compound	space group	functional	calculated E_gap [eV]
Ba2AlAsO6	Fm-3m	HSE06 hybrid DFT	2.42
AlB2P2Sb	P3m1	PBEsol+SOC	0.22